Computed values

Within r2SCAN+rVV10, averaged at 300 K, NaCaBiCl6 (P312, #149) is found to have a mean hole mass of 1.17 mₑ. Within VASP (PBEsol with hybrid band edges), germanium–silicon with 35% silicon content, doped with indium to 10^19.5 atoms/cm³ and tin to 10^20 atoms/cm³ and grown at 550 °C in a hydrogen ambient of 10^0 bar is found to have a log10 of the holes per cm³ of 19.50, an acceptor level of 0.0444 eV, a log10 of the compensating charge per cm³ of 12.87 and a supersaturation of 0.655 eV. CaYCuI6 (001) (C2, #5) was studied in r2SCAN+rVV10, where its surface energy equals 0.07 J/m². Within BEEF-vdW, CeNiGa2 (Cmmm) (remark: the magnetic order is undecided) is found to have a net moment of 0.23 μB per atom. Na2HgCl4 (Pbam, #55) (ion: Na, by: vacancy, directions: 1) was studied in r2SCAN+rVV10 (on a learned potential's structures, which DFT didn't relax again where its forces were small, with any size correction from that potential's own relaxations), where its migration barrier for Na by vacancies equals 0.20 eV. Within r2SCAN, Cs2Al2O(PO4)2 (P-1, #2) is found to have a net moment of 0.00 μB per atom. Within r2SCAN, Pd6P (101) (P4/mmm, #123) is found to have a surface energy of 1.52 J/m². NaLuO2 (Fd-3m, #227) was studied in r2SCAN, where its density equals 7.36 g/cm³, its energy above competing phases equals 5 meV/atom and its cohesive energy equals 5.83 eV/atom. Within r2SCAN+rVV10, AgCuI2 (I-42d, #122) is found to have a volume of 30.4 Å³ per atom. Within our DFT code (rVV10), Cu on Ga in OFF-type silica with 3 Ge is found to have a binding of N2 of 67.5 kJ/mol, a binding of CO2 of 41.2 kJ/mol, a density of 1.88 g/cm³ and a largest sphere that passes of 5.5 Å. YRhGe (Pnma) was studied in r2SCAN, where its density equals 7.82 g/cm³, its cohesive energy equals 5.53 eV/atom and its states at Fermi level equals 0.40 per eV per atom. Within our DFT code (PBEsol), Si: the Si(001) surface with 1 Ga and 3 H added, structure 0bf6cd is found to have an energy from the start of -0.60 eV. Within r2SCAN, the (101) surface of DyAcSi (Pnma) is found to have a surface energy of 0.84 J/m². AlBO3 (C2/c, #15) was studied in r2SCAN, where its energy of formation equals -2.91 eV per atom. Within r2SCAN, NaReN2 (R3m) is found to have a density of 9.38 g/cm³ and a cohesive energy of 5.03 eV/atom. Within our DFT code (PBE), HfN/AlN (11 ML)/GaN at −2% strain with In in plane 3 of the channel (remark: planes in order from the GaN) is found to have a sheet density of 37.0 10¹²/cm², a least buckling of a nitride plane of 0.60 Å, a depth of the electron gas of 5.85 Å and a subband splitting of 1.17 eV. Ni5Be (Cmmm) was studied in r2SCAN, where its volume equals 10.0 Å³ per atom. B4CO4 (I-4) (gap: HSE06) was studied in the Bethe-Salpeter equation (on r2SCAN's bands), where its binding energy of the lowest singlet exciton by the Bethe-Salpeter equation equals 0.504 eV, its height of the first bright exciton above the lowest singlet equals 0.000 meV, its total oscillator strength of the first bright exciton equals 0.96 per nm³, its best-polarised oscillator strength of the first bright exciton equals 1.4 per nm³ and its height of the lowest singlet exciton above the lowest triplet equals 94.0 meV. OsRh3 (P4/mmm, #123) was studied in PBE, where its density equals 14.69 g/cm³, its energy above competing phases equals 24 meV/atom, its cohesive energy equals 6.37 eV/atom and its states at Fermi level equals 1.27 per eV per atom. Within PET-MAD, on structures that it relaxed and DFT didn't, TiMoRu2P2 (100) (P21/m, #11) (remark: on (100), nearest to Ti) is found to have a barrier to splitting gaseous N2 by a learned potential, which relaxed the structures of 0.11 eV, a barrier to splitting adsorbed N2 by a learned potential, which relaxed the structures of 1.34 eV and a transition-state energy for splitting N2 by a learned potential, which relaxed the structures of 0.11 eV. Within r2SCAN, ErCu2Ga2 (I4/mmm) is found to have a density of 8.69 g/cm³, an energy above competing phases of 19 meV/atom and a states at Fermi level of 0.45 per eV per atom. Within r2SCAN+rVV10, LiYTe2 (P3m1, #156) is found to have an energy above competing phases of 29 meV/atom. AcPt2Ge2 (103) (I4/mmm, #139) was studied in r2SCAN, where its surface energy equals 1.12 J/m². Within r2SCAN+rVV10, ThCu2P2 (0001) (P-3m1, #164) is found to have a surface energy of 0.86 J/m².